Calculated properties

r²SCAN gives La2MgRh3P4 (space group P-4m2) a reflectance (450 nm) of 37 %, a reflectance (550 nm) of 37 %, a reflectance (633 nm) of 41 % and a reflectance (650 nm) of 41 %.